First-principles data

transition-state theory on rev-vdW-DF2//r2SCAN+rVV10 (no better than guessing on published processes) predicts that the initial uptake of tetrakis(dimethylamido)hafnium with no inhibitor on θ-TaN(0001), with a full layer of NH in the places of the next N versus amorphous HfO2 with 6.7 OH per nm² (p_precursor = 10 Pa) (remark: this method missed its lab check on sticking probabilities; first steps on ideal surfaces, not a film's selectivity; one patch of a glass that a learned potential made; this approach missed its lab check on selectivity) has a log10 of the uptake rate on NH-covered TaN over that on HfO2 (150 °C) of -12.8, a log10 of the uptake rate on NH-covered TaN over that on HfO2 (250 °C) of -12.4 and a log10 of the uptake rate on NH-covered TaN over that on HfO2 (350 °C) of -12.0.